{"formula": "CsCoS₂", "sg": "Immm", "case": "-2.4% uniaxial deformation along [001]", "xc": "r2SCAN", "remark": "without LO-TO splitting", "top zone-centre optical mode [cm^-1]": 395}
{"formula": "InAl₅Sb₆", "sg": "P3m1", "xc": "PET-OMat-S (machine-learned potential)", "formation energy [eV atom⁻¹]": -0.13}